ordered Ge0.5Si0.5O2 in C222_1; DFT-PBEsol; a-axis lattice constant: 7.060 angstrom; unit cell dimension b: 7.065 angstrom; unit-cell parameter c: 7.000 angstrom
WVS2Te2 in P-6m2, Nb_V, 1 in 4; PBE+D3(BJ); a-axis lattice constant: 3.277 angstrom; unit-cell parameter c: 13.14 angstrom; average distance from the dopant site to its 6 nearest neighbors: 2.747 angstrom; volume change per atom: 1.165 %
ScN (scandium mononitride) in I4/mmm, C_N, under -3% of biaxial strain in the (001) plane, 1 in 16; DFT-PBE; a-axis lattice constant: 3.094 angstrom; unit-cell parameter c: 4.627 angstrom; average distance from the dopant site to its 6 nearest neighbors: 2.242 angstrom; volume change per atom: 0.557 %
tellurantimony (antimony tritelluride); r2SCAN+D3(BJ); a-axis lattice constant: 4.282 angstrom [experimental value: a = 4.25, c = 30.3 Å (tetradymite, 298 K)]
AgAl6 in R-3, Mg_Ag, 1 in 4; DFT-PBEsol; a-axis lattice constant: 7.573 angstrom; unit-cell parameter c: 6.975 angstrom; average distance from the dopant site to its 12 nearest neighbors: 2.878 angstrom; volume change per atom: 0.824 %
MgVAs2 in P6_3/mmc, Au_Mg, 1 in 8; DFT-PBE; a-axis lattice constant: 3.539 angstrom; unit-cell parameter c: 13.74 angstrom; average distance from the dopant site to its 6 nearest neighbors: 2.642 angstrom; volume change per atom: 2.275 %
CdZrSb2 in P3m1; DFT-PBE; a-axis lattice constant: 4.737 angstrom; unit-cell parameter c: 6.268 angstrom
rock salt ytterbium monosulfide in Fm-3m; DFT-r2SCAN (remark: doubtful); a-axis lattice constant: 5.557 angstrom; ⟨d_NN⟩: 2.779 angstrom; separation of the closest pair of atoms: 2.779 angstrom [experimental value: a = 5.696 Å (cubic)]
GaAl3As3Bi in R3m; DFT-r2SCAN; a-axis lattice constant: 4.127 angstrom; unit-cell parameter c: 40.60 angstrom
ordered Cd0.25Hg0.25Zn0.5Se in P3m1; DFT-PBEsol; a-axis lattice constant: 4.135 angstrom; unit-cell parameter c: 13.73 angstrom
SnSi2 in I-4m2, Al_Sn, 1 in 10; DFT-r2SCAN; a-axis lattice constant: 4.084 angstrom; unit-cell parameter c: 17.50 angstrom; average distance from the dopant site to its 4 nearest neighbors: 2.449 angstrom; volume change per atom: -1.163 %
Sc4Co7Ge6 in Im-3m, Si_Ge, 16.7% Si; DFT (LDA); a-axis lattice constant: 7.640 angstrom; average distance from the dopant site to its 5 nearest neighbors: 2.328 angstrom; volume change per atom: -0.805 %